First-principles data

Calculations on PbSc (space group No. 62) with r2SCAN yield a density of 8.298 g cm⁻³, a mean nearest-neighbour (NN) spacing of 2.941 Å, a unit-cell edge length a of 8.050 Å, a unit cell dimension b of 4.230 Å, a unit-cell parameter c of 5.928 Å and a ⟨d⟩ from the Pb site to its 2 NNs of 2.974 Å. With r2SCAN, we obtain for Mg4NSc2 (space group No. 139) a density of 2.289 g cm⁻³, a mean nearest-neighbour (NN) spacing of 2.364 Å, a unit-cell edge length a of 4.090 Å, a unit-cell parameter c of 17.44 Å and a ⟨d⟩ from the Sc site to its 9 NNs of 3.255 Å.